DFT results

| Crystal | Space group | Case | experiment | Method | Surface formation energy [J/m2] |
|---|---|---|---|---|---|
| Heusler Co2MnGa | Fm-3m | (110)-oriented surface, 4.0-Å-thick slab | - | DFT-PBE | 1.99 |
| hexagonal close-packed sodium | - | (0001)-oriented surface, 15.5-Å-thick slab | Na (bcc, Im-3m): mean surface energy = 0.273 J/m² (polycrystal, ultrasonic measurement) | EAM (force field) | 0.13 |